crystal	space group	system	theory	remark	result	experimental value
As2 La3 Se1	Immm, No. 71	-	HSE06 hybrid DFT	-	density of states within about 0.2 eV of the Fermi level 0.247 states/eV per atom; shear modulus (Hill average) 44.13 GPa; Young's modulus (Hill average) 109.9 GPa; Poisson's ratio (Hill average) 0.245; longitudinal speed of sound in a polycrystal 4.609 km/s; transverse speed of sound in a polycrystal 2.677 km/s	-
Al1 As3 In4 P2	R3m, No. 160	-	r2SCAN meta-GGA	-	formation energy -0.4 eV/atom	-
W5Ru3 intermetallic	Cmmm, No. 65	-	r2SCAN meta-GGA	-	volume 15 Å³/atom	-
Mn3Pb	P63/mmc	-	HSE06 hybrid DFT	without LO-TO splitting	highest zone-center phonon 201 cm-1	-
In4 S4 Se1 Te1	Imm2, No. 44	-	GGA-PBEsol	-	mean electronic relative permittivity 5.632; long-wavelength refractive index (mean over directions) 2.373	-
niobium diphosphide (NbP2)	C2/m, No. 12	+1.2% uniaxial strain along [010]	PET-OMat-S (machine-learned potential)	without LO-TO splitting	highest zone-center phonon 392 cm-1	-
CsNdS2	P63/mmc	+3% biaxial strain in the (0001) plane, other dimensions held	HSE06 hybrid DFT	-	largest spin moment on one atom 2.997 μB; mean in-plane stress, positive in tension 2.722 GPa	-
MgVCl6	R-3	-	MACE-MPA-0 (machine-learned potential)	-	shear modulus (Hill average) 16.54 GPa; Young's modulus (Hill average) 37.08 GPa; elastic constant C11 30.18 GPa; elastic constant C12 -2.14 GPa; elastic constant C13 12.30 GPa; elastic constant C33 62.38 GPa	-
YInS2 (yttrium indium sulfide)	R-3m, No. 166	-	SOGGA	-	elastic constant C13 31.31 GPa; elastic constant C33 97.05 GPa; elastic constant C44 28.61 GPa; Poisson's ratio (Hill average) 0.255; longitudinal speed of sound in a polycrystal 4.326 km/s; transverse speed of sound in a polycrystal 2.479 km/s	-
Y2PdGe (yttrium palladium germanide)	Amm2, No. 38	-	GGA-PBEsol	-	lowest optical phonon at the zone centre (negative if imaginary) 92.42 cm⁻¹	-
SrThI6 (strontium thorium iodide)	R-3, No. 148	-	HSE06 hybrid DFT	-	lowest optical phonon at the zone centre (negative if imaginary) 27.62 cm⁻¹	-
Mg2AuAs	Fm-3m	-	vdW-DF	-	volume 20 Å³/atom	-
AsF3	Pna21	at 3 GPa	r2SCAN+D3(BJ)	-	volume 13 Å³/atom	-
Cd1 I1 O2 Sb1	P2_1/m, No. 11	-	HSE06 hybrid DFT	-	computed band gap 2.3 eV	-
wurtzite cadmium selenide	-	-	HSE06 hybrid DFT	-	computed smallest direct gap 1.580 eV	band gap = 1.74 eV (hexagonal)
RuIr2	Cmcm	-	r2SCAN meta-GGA	-	density 19.22 g/cm³; mean distance to the nearest neighbour 2.681 Å; lattice constant a 8.176 Å; lattice constant b 4.721 Å; lattice constant c 4.346 Å; mean distance from the Ir site to its 12 nearest neighbours 2.705 Å	-